{"formula": "IrFeKP2", "sg": "I-4m2", "xc": "r2SCAN meta-GGA", "states at the Fermi level per eV per atom of its element (Fe 3d)": 0.11, "states at the Fermi level per eV per atom of its element (Ir 5d)": 0.054, "states at the Fermi level per eV per atom of its element (P 3p)": 0.026}
{"formula": "Bi4La2O9", "sg": "C2", "xc": "r2SCAN meta-GGA", "electron effective mass [electron masses]": 1.40}
{"formula": "C4H10ClNO", "sg": "P-1", "xc": "r2SCAN+rVV10", "bulk over shear modulus": 2.39, "longitudinal sound speed [km/s]": 4.04, "transverse sound speed [km/s]": 2.10, "mean sound speed [km/s]": 2.35, "Debye temperature [K]": 339, "minimum lattice thermal conductivity [W/(m K)]": 1.1}
{"formula": "C7H5N3S2", "sg": "P21/c", "xc": "r2SCAN+rVV10 shifted to the HSE06 gap", "refractive index at long wavelengths": 2.01, "electronic permittivity": 4.03, "refractive index at 589 nm": 2.15, "birefringence at long wavelengths": 0.579, "birefringence at 589 nm": 0.752, "Abbe number": 6.8}
{"formula": "Ru3PaH", "sg": "Pm-3m", "xc": "r2SCAN meta-GGA", "electrons per atom (filled shells, Pa 6d)": 3.1, "band centre from the Fermi level (filled shells, Pa 6d) [eV]": -2.99, "electrons per atom (filled shells, Pa 5f)": 1.7, "band centre from the Fermi level (filled shells, Pa 5f) [eV]": -1.65, "electrons per atom (filled shells, Ru 4d)": 7.2, "band centre from the Fermi level (filled shells, Ru 4d) [eV]": -2.36}
{"formula": "AlIn3Na4Se8", "sg": "R-3m", "xc": "r2SCAN meta-GGA", "nearest neighbours (Al–Se) [Å]": 2.64, "nearest neighbours (In–Se) [Å]": 2.75, "nearest neighbours (Na–Se) [Å]": 2.98}
{"formula": "kremersite ((NH4)2FeCl5·H2O)", "xc": "r2SCAN+U+rVV10", "nearest neighbours (H–O) [Å]": 0.97, "nearest neighbours (N–H) [Å]": 1.03, "nearest neighbours (Fe–O) [Å]": 2.10, "nearest neighbours (H–Cl) [Å]": 2.20, "nearest neighbours (Fe–Cl) [Å]": 2.31}
{"formula": "Pd8SrP2", "sg": "C2/m", "xc": "r2SCAN meta-GGA", "volume [Å³ per atom]": 16.3}